Calculations on AgSbS<sub>2</sub>(100) surface (P4mm) (t<sub>film</sub> = 11.0 Å) with r2SCAN meta-GGA yield a VBM depth below vacuum of 4.92 eV. Calculations on Pb<sub>3</sub>SnSe<sub>2</sub>Te<sub>2</sub>(010) surface (Cm) (t<sub>film</sub> = 6.6 Å) with HISS yield a VBM depth below vacuum of 4.83 eV. Calculations on the (110) surface of YScN2 (I41/amd) (16.6 Å film) with r2SCAN+D3(BJ)-ATM yield a VBM depth below vacuum of 3.14 eV. Calculations on YF<sub>3</sub>(0001) surface (P-3c1) (t<sub>film</sub> = 6.9 Å) with AM05 yield a VBM depth below vacuum of 8.55 eV.